crystal & case & method & remark & thermochemical threshold energy at 0 K [eV] \\
\hline
the gas-phase ion-pair formation e⁻ + LaCl3(C2H4) → LaCl3⁻ + C2H4⁺ + e⁻ & - & ωB97M-V//ωB97X-D3(BJ) & not checked against measurements & 9.56 \\
gas-phase ion-pair formation e⁻ + SiCl(OEt) → SiCl⁻ + OEt⁺ (rearranged) + e⁻ & - & ωB97M-V//ωB97X-D3(BJ) & not checked against measurements & 9.98 \\
the gas-phase dissociative ionization e⁻ + CuCl(vtms) → CuCl⁺ + SiMe3(vinyl) + 2 e⁻ & vtms: vinyltrimethylsilane & ωB97M-V//ωB97X-D3(BJ) & not checked against measurements & 11.78 \\
gas-phase dissociative electron attachment e⁻ + Al(NEt2)3 → Al(NEt2)2 + NEt2⁻ & - & PBE0-D3(BJ)//ωB97X-D3(BJ) & not checked against measurements & 3.16 \\
gas-phase dissociative ionization e⁻ + SiCpCl2 → SiCl2⁺ + Cp + 2 e⁻ & - & B2GP-PLYP-D3(BJ)//ωB97X-D3(BJ) & not checked against measurements & 10.87 \\
the gas-phase dissociative ionization e⁻ + AlH(NEtMe2) → Al(NEtMe2)⁺ + H + 2 e⁻ & - & ωB97M-V//ωB97X-D3(BJ) & not checked against measurements & 7.57 \\
electron-induced loss of a singly charged chlorine cation from gas-phase YCl2(SH) leaving neutral YCl(SH) and 2 free electrons & - & ωB97M-V//ωB97X-D3(BJ) & not checked against measurements & 18.40 \\
electron-induced loss of a singly charged hydrogen cation from gas-phase GeH2(OH)2 leaving neutral GeH(OH)2 and 2 free electrons & - & r2SCAN-D4//ωB97X-D3(BJ) & not checked against measurements & 16.94 \\
gas-phase dissociative electron attachment e⁻ + SiPh → Si + Ph⁻ & - & r2SCAN-D4//ωB97X-D3(BJ) & not checked against measurements & 2.53 \\
dissociation of an isolated SiH2Cl2 molecule into SiH2Cl and Cl⁻ upon capture of a free electron & - & r2SCAN-D4//ωB97X-D3(BJ) & not checked against measurements & 1.04 \\
gas-phase dissociative ionization e⁻ + AlH2(OSiMe3) → AlH2⁺ + OSiMe3 + 2 e⁻ & - & r2SCAN-D4//ωB97X-D3(BJ) & not checked against measurements & 12.79 \\
electron-induced cleavage of a free Mn(OH)(CO)3 molecule into neutral Mn(CO)3, the OH⁺ fragment ion and 2 outgoing electrons & - & r2SCAN-D4//ωB97X-D3(BJ) & not checked against measurements; the double hybrid and the other functionals disagree & 17.40 \\